When an In atom (bonded to 5 O; to 6 O without the defect; 3.67 Å from the defect) at interstitial H (charge -1; as a hydroxyl; nearest metals Ga at 2.4 Å, Ga at 2.4 Å, Zn at 2.5 Å, In at 3.1 Å and In at 3.2 Å) in melt-quenched amorphous InGaZnO$_4$ (quench rate 3 K/ps) is calculated with LAK on r2SCAN geometries (remark: such values missed their lab check, which had only other elements; a learned potential made the glass; metals trap two of the electrons, and in HSE06 such forms are almost never as stable as charge +1; includes a lasting rearrangement of the glass), the C_Q(¹¹⁵In) is -97 MHz. We ran HSE06//r2SCAN+rVV10 on restructured hydroxylated hexagonal La$_2$O$_3$(0001) carrying OH, following ligand exchange of 0.8 OH nm⁻² for Cl (1.20 nm² cell) and found that its valence band edge of the top half of the slab, referenced to the vacuum level is -5.55 eV and its vacuum-referenced CBM projected on the upper half of the slab is -0.90 eV. When a silver interstitial in alpha-quartz silica (net spin 1 μB at charge 0 and 0 μB at charge -1, in a metastable form at charge -1) is calculated with HSE06 + one-dimensional multiphonon theory (remark: one charge is never the lowest (negative U); near or past the s-wave limit, so it only shows fast capture; such values missed their lab check badly, and real capture can be far faster), the σ$_n$ (direct multiphonon, 300 K, q = 0) is 4.2e-14 cm², the σ$_n$ (direct multiphonon, 150 K, q = 0) is 4.5e-14 cm², the σ$_n$ (direct multiphonon, 450 K, q = 0) is 4.4e-14 cm², the C$_n$ (300 K, direct multiphonon capture, defect charge q = 0 before capture) is 7e-07 cm³/s and the activation energy of the electron capture cross-section near 300 K, charge state 0 is 0.00 eV. When Al(Me-amd)(CH$_3$)$_2$ adsorbed on Al/Co-terminated CoAl(110) (Me-amd: N,N'-dimethylacetamidinate) is calculated with rev-vdW-DF2 (remark: a bond is so stretched that an adsorbate may be little more than its pieces), the change in zero-point vibrational energy (ZPVE) upon adsorption is -0.01 eV, the sum of net atomic Bader charges over the adsorbate is 0.01 e, the adsorption-induced work function change at a coverage of one adsorbate per 0.91 nm² is -1.44 eV and the highest harmonic vibrational frequency of the adsorbate is 3059 cm-1. We ran scalar-relativistic ωB97M-V on a single gas-phase pair of neutral H and In atoms (lowest electronic state found, head-on collision, by centre-of-mass energy) (remark: not checked against measurements) and found that its minimum interatomic separation R$_{min}$ in a collision at 1000 eV is 0.1993 Å and its minimum interatomic separation R$_{min}$ in a collision at 3000 eV is 0.1067 Å. We ran harmonic transition-state theory on optB88-vdW//rev-vdW-DF2 on *AlBrCl → *AlBr + *Cl on Al$_3$Ta(110) (Al-terminated) (remark: the same calculation in rev-vdW-DF2 missed its lab check on barriers) and found that its log10 of the forward rate constant in s⁻¹ at 200 °C is 7.2, its log10 of the forward rate constant in s⁻¹ at 300 °C is 8.1 and its log10 of the forward rate constant in s⁻¹ at 400 °C is 8.8. When the reaction 3 Ir(CH2CHCH2)3(g) + 5 SiH4(g) → Ir3Si5(s) + 9 CH3CHCH2(g) + 11/2 H2(g) is calculated with optB88-vdW//rev-vdW-DF2 (remark: this method missed its lab check, putting depositions too far uphill), the ZPE-uncorrected reaction energy (electronic energies only) is -12.03 eV, the Gibbs reaction energy at 200 °C, all gases at 1 bar each is -16.58 eV, the Gibbs reaction energy at 300 °C, all gases at 1 bar each is -17.59 eV and the Gibbs reaction energy at 400 °C, all gases at 1 bar each is -18.61 eV. We ran HSE06 on the vacancy in carbon (C) [Fd$\bar{3}$m] (charge +1, spin 1/2, about C2v symmetry, nucleus: C with 3 C at 1.49 Å, 2.72 Å from the atom with the most spin, mean of 2 alike) and found that its ¹³C isotropic hyperfine parameter a$_{iso}$ is -22.8 MHz, its dipolar part of the ¹³C hyperfine interaction, (A∥ − A$_{iso}$)/2 is -11.8 MHz, its spin-up minus spin-down electron count in the atom's Voronoi cell is -0.115 electrons, its atomic s spin population ρ$_s$ (PAW sphere) is -0.006 electrons and its net p-electron spin within the atom's projector augmented-wave sphere is -0.068 electrons. We ran r2SCAN+rVV10 on Sb5/H-Si(111), with one H on every top Si atom (unreacted with the surface) (remark: this method missed its lab check; rests on an intact structure that is metastable against reacting with the surface) and found that its energy of the heaped or upright form less the flat-lying form is -0.97 eV. We ran r2SCAN+rVV10//rev-vdW-DF2 on the fragmentation of surface-bound CH$_3$NCH into surface-bound CH$_3$N and CH on silicon-terminated CoSi$_2$(111) with 13.5 predeposited silicon atoms per square nanometer (1.12 nm² cell) (remark: not checked against measurements; the surface itself rearranges) and found that its reaction energy with each species adsorbed separately is -1.08 eV. We ran r2SCAN+rVV10 on a single copper atom on the (111) face of iridium (remark: this method missed its lab check on barriers) and found that its E$_d$ (hopping, easiest direction) is 0.164 eV. We ran RPBE + defect scattering theory on a vacant scandium site in scandium monosilicide (ScSi) [Cmcm] (remark: not checked against measurements) and found that its average residual resistivity per at.% over crystal directions, dilute limit is 40.9 μΩ cm per at.%. When the intermediate (INT) along the aqueous-phase pathway for Si–N bond breaking by F⁻ in the Si(OH)$_3$-NHBH$_2$ cluster model of SiBN (3 further explicit waters, etchant at 1 mol/L, associative path; at this point: adduct) is calculated with B3LYP-D4/C-PCM, the interatomic distance r(Si-N) for the bond to the departing group is 1.777 Å, the interatomic distance between Si and F in the new bond is 1.771 Å and the bond angle between the newly attached and departing groups is 88 degrees. When the gas-phase insertion ZrF4 + SiH2 → Zr(SiH2F)F3 is calculated with ωB97X-D3(BJ), the entropy change at 298 K and 1 bar from the separated reactants to the singlet activated complex of step 2 of 2 is -144.4 J/(mol K) and the ZPE contribution to ΔH‡ referenced to infinitely separated reactants (singlet channel, step 2 of 2) is 14.7 kJ mol⁻¹. We ran PBEsol on a substitutional palladium atom in diamond-cubic germanium (neutral) (remark: rough, as its electronic state depends on the k-points; the host's gap nearly or wholly closes in this functional; rough, as an atom is too loosely held to be harmonic; the force constants are rough) and found that its on-site force constant of Pd along the softest direction is 9.5 eV/Å², its intermediate principal value of the onsite force-constant tensor Φ$_{ii}$ of the palladium atom is 9.8 eV/Å² and its largest eigenvalue of the on-site force-constant matrix of Pd is 14.5 eV/Å². When the reaction N-H* + HfCl4 → N-HfCl3* + HCl on amorphous Si$_3$N$_4$ with F and NH surface densities of 4.3 and 4.3 nm⁻², respectively (1.16 nm² cell) is calculated with rev-vdW-DF2//r2SCAN+rVV10 (remark: not checked against measurements; its edge-sharing tetrahedra may be unusually reactive; one patch of a glass that a learned potential made; the slab has a lower form), the final-state energy with products adsorbed, relative to reactants at infinite separation is 0.08 eV, the reaction energy including product desorption, relative to the separated reactants is 0.37 eV and the ΔE$_{des}$ (gaseous product) is 0.29 eV.